Simulation summary

According to rev-vdW-DF2, Sb substituting for Te (next to 3 Sc) in Sc2Ge2Te5 [P-3m1] (1 in 20) has a cell length a of 4.157 Å, a cell length c of 17.05 Å, an avg. dopant–NN distance (3 neighbors) of 2.865 Å and an atomic volume change ΔΩ/Ω0 of -0.645 %.
At the r2SCAN level, cadmium on the gallium site in rhombohedral GaCu₂Sr [R3̄m] (25% Cd) shows a cell length a of 4.304 Å, a cell length c of 15.96 Å, an avg. dopant–NN distance (6 neighbors) of 2.599 Å and an atomic volume change ΔΩ/Ω0 of 2.752 %.
At the PBEsol level, a monoclinic ordered GeS₀.₂Te₀.₈(010) slab [Cm] (8.1 Å film) shows a conduction band minimum below the vacuum level of 4.00 eV.
According to PBEsol, PbCdTe2 [R-3m] has a B0 of 50 GPa.
At the PBEsol level, a (111)-oriented film of Rb₂SbCl₆ (about 12 Å thick, with Na for the outermost Rb) shows an average nearest-neighbor distance of 2.654 Å, a thickness between the outermost atoms of 8.663 Å and a first-neighbor distance from a substitutional site to the film's host atoms of 2.785 Å.
At the SevenNet-l3i5+D3(BJ) (machine-learned potential) level, Cl substituting for O (site 3 of 4) in LuScSi2O7 [C2] (1 in 21) shows a substitution energy of 4.12 eV.
At the PBE+D3(BJ) level, a nanosheet of monoclinic BiAsN₂F₂ [C2/c] (1 layer) shows an ionization potential (IP) of 6.05 eV.
According to LDA (VWN), an orthorhombic ordered W₀.₅Mo₀.₅(001) slab [Imma] (4.4 Å film) (remark: doubtful: it includes the strain energy of another functional's geometry) has a surface formation energy of 3.28 J/m^2.
According to r2SCAN, a sheet of tetradymite-type Sb2SeTe2 [R-3m] (3 layers) has a conduction band minimum below the vacuum level of 4.30 eV.
According to MACE-MPA-0 (machine-learned potential), monoclinic Al₂Au₂EuK [Cm] has a B0 of 36 GPa.
At the AM05 level, a neutral vacancy on the scandium sublattice in orthorhombic GaYSc₂N₄ [Pmmm] (32-atom cell) (remark: doubtful: the moment doesn't fit the electron count, so bands are partly filled on this k-mesh) shows a total spin magnetic moment of the cell of 0.869 μ_B and a largest single-site spin moment (m_max) of 0.091 μ_B.
According to LAK, a neutral N vacancy (next to 3 Al and 1 In) in InAl2N2P [P3m1] (24-atom cell) has a N(E) within ~0.4 eV of EF of 0.123 states/eV per atom.